Computed values

monoclinic K₂MnNp₂Se₆ (space group C2/m) by r²SCAN+rVV10 → total magnetic moment per atom 0.00 μ_B/atom
SrCa2Al4 (space group Immm) by r2SCAN meta-GGA → Sr-4d N(EF) per eV per Sr atom 0.52, Ca-3d N(EF) per eV per Ca atom 0.40, Al-3p N(EF) per eV per Al atom 0.46